Compound, Symmetry, Functional, Calculated band gap [eV]
bromine(I) chloride, Cm, DD-PBE0, 3.59
LiZrRuBi, F-43m, MN12-SX, 1.23
Hf1 Nb1 Ni1, Ima2, HSE06, 0.00
Al1 Na1 Se2, C2/c, MVS, 4.05
S4 Sn1 W1, R3m, r2SCANh+SOC, 0.55
Bi1 Cl1 S2 Sr1, C2/m, DD-RSH-CAM+SOC, 2.77
ordered Nb4Al0.5Ga0.5Ge, P422, HSE06, 0.00
Ca1 Mg1 N2 Rh2, Fmmm, HISS, 0.00